compound; space group; theory; mean nearest-neighbour (NN) distance of bromine for a coordination number of 12 [angstrom]
Ba2ZnO2Br2; C2/m; HSE; 3.580